Within r2SCAN+U+rVV10, C3H7MnNO7 [P212121, No. 19] is found to have a conduction-band effective mass along c of 5.6 m0, an electron effective mass along [100] of 7.0 m0 and a me* along b of 9.1 m0. Within r²SCAN, Y4CoIr [C2/c, No. 15] is found to have an absolute local spin moment on Co including SOC of 1.13 μB and a total spin moment M_spin with spin–orbit coupling (SOC) of 0.11 μB per formula unit. Within r2SCAN+rVV10, Nb3Se5Cl7 [P21/m, No. 11] is found to have a stiffness matrix element C46 of 7.1 GPa. Cs2MgTiTe4 [Fddd, No. 70] was studied in r2SCAN+rVV10, where its electric field gradient (EFG) Vzz at cesium nuclei equals 4.73 ×10²¹ V/m², its EFG asymmetry (Cs) equals 0.66, its Cs NQCC (absolute value) equals 0.392 MHz, its highest pure quadrupole resonance frequency of cesium equals 0.080 MHz, its electric field gradient (EFG) Vzz at magnesium nuclei equals -0.90 ×10²¹ V/m² and its EFG asymmetry (Mg) equals 0.22. Sr2Ag5Sn3 [Ibam] was studied in r²SCAN, where its number of electrons in occupied 4d states per Ag atom equals 9.8, its band center ε_4d − EF of occupied Ag states equals -4.98 eV, its number of electrons in occupied 5s states per Sn atom equals 1.6, its band center ε_5s − EF of occupied Sn states equals -7.36 eV, its number of electrons in occupied 5p states per Sn atom equals 3.5 and its band center ε_5p − EF of occupied Sn states equals -2.31 eV. KPtTeO6 [P312] was studied in r²SCAN, where its average Bader volume per K atom equals 20.8 Å^3, its average Bader volume per Pt atom equals 12.2 Å^3, its average Bader volume per Te atom equals 9.0 Å^3 and its average Bader volume per O atom equals 15.6 Å^3. Within r²SCAN, Cu3Au6Ga2 [P-1, No. 2] is found to have an electric field gradient (EFG) Vzz at gallium nuclei of 7.09 ×10²¹ V/m², an EFG asymmetry (Ga) of 0.26, a Ga NQCC (absolute value) of 29.3 MHz and a highest pure quadrupole resonance frequency of gallium of 14.8 MHz. Within r²SCAN, HfZrCSb [P-6m2, No. 187] is found to have a volume per atom of 17.7 Å³ per atom. Cs2AgH3 [C2/c] was studied in r2SCAN shifted to the HSE06 gap, where its n(589 nm) at 26° from the a axis equals 1.87, its refractive index at 55° from [001] at a wavelength of 589 nm equals 1.90 and its RI at 589 nm (along b) equals 1.92. Within r²SCAN, Hf4ZnC2Sb [P-6m2, No. 187] is found to have a volume-normalized absorption cross section of a small nanosphere in water (400–700 nm) of 20 μm²/μm³ and a volume-normalized absorption cross section of a small nanosphere in water (700–1350 nm) of 5.3 μm²/μm³. Within r²SCAN, LaBiO3 [Pnma, No. 62] is found to have an energy above the ground-state hull of 79 meV per atom, an energy of cohesion of 5.41 eV/atom, a density ρ of 7.64 g/cc and a formation energy per atom including spin-orbit coupling of -2.380 eV/atom. BiScSe [P4/nmm, No. 129] was studied in r2SCAN+rVV10, where its number of electrons in occupied 4p states per Se atom equals 4.7 and its band center ε_4p − EF of occupied Se states equals -4.62 eV. Li2CrVO4 [P2/m, No. 10] was studied in r2SCAN+U shifted to the HSE06 gap, where its theoretical absorption onset energy minus bandgap equals 0.54 eV, its absorption threshold for vertical transitions at α = 10 μm⁻¹ equals 3.05 eV, its α at 589 nm (direct transitions only) equals 0.00 per μm and its ideal PCE at 0.5 μm absorber thickness (direct transitions only) equals 3.0 %. Within r²SCAN, Y2Cu3Ga5 [Ibam] is found to have a mean imaginary part of the interband dielectric function from 800 to 2500 nm of 29. Within r²SCAN, Fe5Ni2 [I4/mmm, No. 139] is found to have an average Bader volume per Fe atom of 11.4 Å^3 and an average Bader volume per Ni atom of 11.7 Å^3. Within r²SCAN, cobalt digermanide [Pnnm, No. 58] is found to have a volume-normalized absorption cross section of a small nanosphere in water (400–700 nm) of 7.5 μm²/μm³ and a volume-normalized absorption cross section of a small nanosphere in water (700–1350 nm) of 4.0 μm²/μm³. Within r²SCAN, ScZr4N [C2/c, No. 15] is found to have a stiffness matrix element C46 of 1.1 GPa. Within r²SCAN, YMgRhAg [F-43m, No. 216] (remark: metallic, and in good metals electrons carry most of the heat) is found to have a ratio of bulk modulus to shear modulus of 4.23, a speed of sound (longitudinal) of 4.15 km/s, a sound velocity vT (shear mode) of 1.76 km/s, an average sound velocity of 1.99 km/s, a Debye temperature θD of 221 K and a κ_min of 0.59 W/m·K. Within r2SCAN+U+rVV10, NaBiMnCl6 [P-31c, No. 163] is found to have an average on-site plus induced spin moment μs per Mn of 5 μB. Within r²SCAN, Ti6ZnIn5 [Cmmm] is found to have a spontaneous magnetization of 0.074 T and a Fermi-level spin polarization of 3 %. La2RhPd2 [Amm2, No. 38] was studied in r²SCAN, where its electric field gradient (EFG) Vzz at rhodium nuclei equals -11.2 ×10²¹ V/m² and its EFG asymmetry (Rh) equals 0.58. Within r2SCAN+rVV10, Sr5Ca5Sb6 [Amm2] is found to have an average Bader charge of Sr of 1.27 e, an average Bader charge of Ca of 1.37 e and an average Bader charge of Sb of -2.09 e. V5Ru2Rh [I4/mmm] was studied in r²SCAN, where its volume per atom equals 13.4 Å³ per atom. Y3Rh2Ag [P4/mmm, No. 123] was studied in r²SCAN, where its average Bader charge of Y equals 1.60 e, its average Bader charge of Rh equals -1.77 e and its average Bader charge of Ag equals -1.26 e. Within r²SCAN, La5AuIn2 [Pbam] is found to have a N(EF) with SOC of 1.05 per eV per atom. Within r2SCAN+U, cubic perovskite LaNiO3 is found to have an average Bader volume per La atom of 17.1 Å^3, an average Bader volume per Ni atom of 6.8 Å^3 and an average Bader volume per O atom of 10.7 Å^3. Mg6Ag5Ge [P2/m] was studied in r²SCAN, where its volume per atom equals 18.2 Å³ per atom. Within r2SCAN+rVV10, C20H10Cl6O2 [P-1, No. 2] is found to have a number of electrons in occupied 2p states per C atom of 2.6, an occupied C 2p band centre relative to the VBM of -4.90 eV, a number of electrons in occupied 1s states per H atom of 0.7, an occupied H 1s band centre relative to the VBM of -5.60 eV, a number of electrons in occupied 2p states per O atom of 4.5 and an occupied O 2p band centre relative to the VBM of -3.96 eV. MgCuP [P4/nmm, No. 129] was studied in r²SCAN, where its in-plane (ab) hole effective mass equals 0.23 m0 and its hole effective mass along the c axis equals 0.45 m0. Within r²SCAN, tungsten trioxide [Pbcm, No. 57] is found to have an electric field gradient (EFG) Vzz at tungsten nuclei of 15.6 ×10²¹ V/m² and an EFG asymmetry (W) of 0.90. Within r²SCAN, thulium monosulfide [Fm-3m, No. 225] is found to have an average Bader volume per Tm atom of 14.8 Å^3 and an average Bader volume per S atom of 24.7 Å^3. Ca2GaSbP [P21/m, No. 11] was studied in r2SCAN+rVV10, where its worst-axis resistivity scaling figure of merit ρ0 × λ equals 66.8 ×10⁻¹⁶ Ω m².